Crystal; Space group; Theory; Density of states within about 0.2 eV of the Fermi level [states/eV per atom]
intermetallic Ti₂Cu₃; C2/m; WC; 0.750